[HSE] cubic perovskite lead titanate (remark: with spin-orbit coupling): formation energy with respect to competing phases = 58 meV/atom
[r2SCAN+rVV10] HfZr2N4 in Cmcm (remark: with spin-orbit coupling): formation energy with respect to competing phases = 61 meV/atom
[r²SCAN] bismuth scandate (BiScO₃) in R3c (remark: with spin-orbit coupling): formation energy with respect to competing phases = 33 meV/atom
[r2SCAN+rVV10] BiInBa in Pnma (remark: with spin-orbit coupling): formation energy with respect to competing phases = 108 meV/atom
[r2SCAN+rVV10] ScZnTlS₃ in Cmcm (remark: with spin-orbit coupling): formation energy with respect to competing phases = 52 meV/atom
[r2SCANh] Ti7Sn16SiO32 in I222 (remark: with spin-orbit coupling): formation energy with respect to competing phases = 64 meV/atom
[B3LYP] ScBi₁₅La₁₆O₄₈ in R3 (remark: with spin-orbit coupling): formation energy with respect to competing phases = 110 meV/atom
[r²SCAN] Nb₂ScO₆ in P2₁/c: formation energy with respect to competing phases = 44 meV/atom, N(EF) = 0.18 per eV per atom
[r2SCAN+U] MoW₇Zn₁₆O₃₂ in C2 (remark: with spin-orbit coupling): formation energy with respect to competing phases = 162 meV/atom
[r²SCAN] AuCuS in Cmcm (remark: with spin-orbit coupling): formation energy with respect to competing phases = 48 meV/atom
[r²SCAN] GaPt₅Si in P4/mmm (remark: with spin-orbit coupling): formation energy with respect to competing phases = 31 meV/atom
[r2SCAN+rVV10] Bi₃CuLa₅ in P6₃/mcm (remark: with spin-orbit coupling): formation energy with respect to competing phases = 34 meV/atom
[r2SCAN+D4] HgGa2Se2 in R-3m (remark: with spin-orbit coupling): formation energy with respect to competing phases = 56 meV/atom
[r2SCAN+rVV10] Ge₂Se₃ in P2₁/c: formation energy with respect to competing phases = 43 meV/atom
[r2SCAN+rVV10] Zr2Au3 in P4/nmm (remark: with spin-orbit coupling): formation energy with respect to competing phases = 40 meV/atom
[r2SCAN+rVV10] TlCuTe in P-6m2 (remark: with spin-orbit coupling): formation energy with respect to competing phases = 57 meV/atom
[r²SCAN] PbTh₃ in Pm3̄m (remark: with spin-orbit coupling): formation energy with respect to competing phases = 89 meV/atom
[r²SCAN] Cr₂V₂C₃ in Cmcm: formation energy with respect to competing phases = 94 meV/atom, cohesive energy Ec = 5.85 eV atom⁻¹, N(EF) = 0.51 per eV per atom
[HSE] bismuth oxysulfide (Bi₂O₂S) in Pnnm (remark: with spin-orbit coupling): formation energy with respect to competing phases = 70 meV/atom
[r²SCAN] SnCu₂ in P4/nmm (remark: with spin-orbit coupling): formation energy with respect to competing phases = 41 meV/atom
[r²SCAN] CrSi2-type tantalum digermanide (remark: with spin-orbit coupling): formation energy with respect to competing phases = 33 meV/atom
[r²SCAN] Au₁₆Y₁₅Sb in Fm3̄m (remark: with spin-orbit coupling): formation energy with respect to competing phases = 92 meV/atom
[r²SCAN] Pt₂MgSc₃ in Fd3̄m (remark: with spin-orbit coupling): formation energy with respect to competing phases = 56 meV/atom
[r²SCAN] PdNiTe in Pnma (remark: with spin-orbit coupling): formation energy with respect to competing phases = 31 meV/atom